First-principles data

formula	system	functional	remark	energy relative to the average O site (charge +1) [eV]
interstitial H in amorphous In-Hf-Zn oxide (In:Hf:Zn = 3:1:2)	mean over O sites bonded to 1 In + 1 Hf + 1 Zn	r2SCAN	a learned potential made the glass; not checked against measurements	-0.24